Q: What does Boltzmann transport with scattering in proportion to the density of states (r2SCAN's bands fitted to HSE06's, with spin-orbit coupling) give for cadmium(II) selenide in P3221?
A: The Seebeck coefficient α with DOS-proportional scattering at a p-type doping level of 10²¹ cm⁻³ and 600 K is 77 μV/K.

Task: estimate the Boltzmann transport with scattering in proportion to the density of states (r2SCAN's bands fitted to HSE06's, with spin-orbit coupling) result for ordered Cd0.8Zn0.2S in Cmc21 (temperature: 600, bands: hse06, doping: 21).
Answer: Seebeck coefficient α with DOS-proportional scattering at a p-type doping level of 10²¹ cm⁻³ and 600 K 78 μV/K